DFT results

According to HSEsol, cubic GeTe (Fm-3m) has an optical dielectric constant of 74.77, a lowest zone-centre optical mode frequency of -118 cm^-1 and a maximum zone-center phonon frequency with LO-TO splitting of 124 cm^-1. Experimentally, GeTe (R3m) has an electronic permittivity of 35 (2e+20 carriers per cm³, p-type).